First-principles data

Formula & Symmetry & System & Method & Remark & Theoretical bandgap [eV] & lab value \\
\hline
trigonal V2Ta4C3N3 & #156 & - & DFT-PBEsol & - & 0.00 & - \\
monoclinic TiPtTe4 (titanium platinum telluride) & #10 & - & SCAN & - & 0.00 & - \\
In4GaP3As2 & Imm2 & -1% biaxial strain in the (001) plane & DFT (LDA) & doubtful: the gap is so narrow that the bands may be crossed or inverted & 0.10 & - \\
hexagonal Ga2AlN2Sb & #186 & - & HSE06+D3(BJ) & - & 0.00 & - \\
rhombohedral YSc2Al2N5 (yttrium scandium aluminum nitride) & #160 & -3% biaxial (0001) strain at constant perpendicular cell length & LAK & - & 0.63 & - \\
As2S3 & P21/m & on the lattice of Sb2S3 & r2SCANh & - & 0.97 & unstrained As2S3 (amorphous): optical gap 2.4 eV (Tauc gap, bulk glass, approximate) \\
C10H4N2S2 & P21/c & +2% biaxial strain in the (010) plane & DD-r2SCANH & - & 3.81 & - \\
trigonal Hf2SnS5Se & #156 & - & r2SCANh & - & 1.38 & - \\
tetragonal intermetallic WNi8 & #139 & uniaxial [100] strain of +2.4% & N12 & - & 0.00 & - \\
Se & Pm-3m & at 1.5 GPa & HSE12s & - & 0.00 & Se (P3121) at ambient pressure: band gap 1.8 eV (0 K) \\
perovskite SrBiO3 & - & +3% (010) biaxial strain & M06-HF & - & 6.52 & - \\
CoPdNi & Imm2 & -1.6% biaxial strain in the (001) plane & DFT-PBEsol & - & 0.00 & - \\